Formula & Symmetry & Functional & Result \\
\hline
rock-salt scandium nitride & Fm-3m, cubic & vdW-DF-cx & density of electronic states g(E) within roughly 0.2 eV on either side of the Fermi level 0.025 states/eV per atom \\
tetragonal NiAlLa$_{2}$O$_{6}$ & P4/mmm, tetragonal & MACE-MPA-0 (machine-learned potential) & bulk elastic modulus 183 GPa \\